First-principles data

Sm2CuIn3 (P3m1) by r2SCAN meta-GGA → bulk modulus B 67 GPa
CuNi2Ba2N2 (No. 64), neutral missing N atom by r2SCAN meta-GGA → change in net magnetic moment per vacancy 0.87 μB
Ni3Zr2Ge4 (No. 64) by r2SCAN meta-GGA → formation energy -0.6 eV/atom
PaCa2P3 (No. 12) by r2SCAN meta-GGA → magnetization M 0.0 μ_B/atom
Cr3FeZn2O8 (No. 166), (01-12) slab by r2SCAN meta-GGA (remark: may be polar) → surface energy per unit area 1.7 J m⁻²
Cs2CaH4 (I4/mmm) by r²SCAN+rVV10 → bulk modulus B 18 GPa
CuPt-ordered GaAlAs2 (R3m) by r²SCAN, under hydrostatic pressure → bulk modulus under hydrostatic pressure 74 GPa
AuSbSO2F6 (No. 14) by r2SCAN meta-GGA → cell volume per atom 17 Å³ per atom